First-principles data

With r2SCAN+rVV10, we obtain for C24H38N6O4P2PdS4 [P-1] an average volume of sulfur atoms by Bader partitioning of 27.1 Å3. Calculations on Ca4Sb2S [I4/mmm] with r2SCAN+rVV10 yield an electron effective mass of 0.36 m_e. Calculations on MnGe2Te4 [R-3m] with r2SCAN+rVV10 yield a B_0 of 35 GPa. With DFT-r2SCAN, we obtain for the scandium hafnium antimonide ScHfSb [P4/nmm] a shear modulus of elasticity of 41.1 GPa, an elastic modulus of 108 GPa, a Poisson's ratio of 0.31, a ρ of 8.37 g/cm³, a bulk modulus −V(∂P/∂V) of 92.7 GPa and an A^U of 0.88. With r2SCAN+rVV10, we obtain for telluronevskite (Bi3TeSe2) [P-3m1] an imaginary part of the interband dielectric function at 3 eV of 29 and an imaginary part of the interband dielectric function at 5 eV of 3.0. With r2SCAN+rVV10, we obtain for K2TeI4Cl2 [C2/m] an electron effective mass of 0.41 m_e. With r2SCAN+U+rVV10, we obtain for Tl4CrI6 [P4/mnc] a valence-band effective DOS at 300 K of 5.7e+20 per cm³, an energy offset ΔE to the next same-spin valence band of 0.00 eV and a splitting between the highest spin-up and highest spin-down valence states of 0.61 eV. Calculations on Hf4CuIn intermetallic [P4/mmm] with DFT-r2SCAN yield a real part of the dielectric function at 633 nm of 8.0 and an absorptive part ε_2 of the complex permittivity for 633 nm light of 25. Calculations on MnPt8Zn2 [C2/m] with DFT-r2SCAN yield a manganese 3d occupation number per atom of 5.5, an occupied Mn 3d band center relative to the Fermi level of -3.01 eV, a platinum 5d occupation number per atom of 9.1, an occupied Pt 5d band center relative to the Fermi level of -3.36 eV, a zinc 3d occupation number per atom of 10 and an occupied Zn 3d band center relative to the Fermi level of -7.33 eV. Calculations on the iron indium oxide FeIn2O4 [I41/amd] with r2SCAN+U yield an iron 3d occupation number per atom of 6.2, a DOS-weighted average of E − E_VBM over occupied Fe 3d states of -3.59 eV, an indium 5s occupation number per atom of 0.5, a DOS-weighted average of E − E_VBM over occupied In 5s states of -6.25 eV, an indium 5p occupation number per atom of 0.7 and a DOS-weighted average of E − E_VBM over occupied In 5p states of -4.64 eV. Calculations on LiSr2IO6 [C2/m] with DFT-r2SCAN yield an iodine 5p occupation number per atom of 1.4, a DOS-weighted average of E − E_VBM over occupied I 5p states of -5.83 eV, an oxygen 2p occupation number per atom of 5.1 and a DOS-weighted average of E − E_VBM over occupied O 2p states of -2.07 eV. With DFT-r2SCAN, we obtain for LaGaAl2 [Ama2] an imaginary part of the interband dielectric function at 0.5 eV of 37, an imaginary part of the interband dielectric function at 0.75 eV of 35, an imaginary part of the interband dielectric function at 1 eV of 40, an imaginary part of the interband dielectric function at 1.25 eV of 38, an imaginary part of the interband dielectric function at 1.5 eV of 42 and an imaginary part of the interband dielectric function at 2 eV of 27.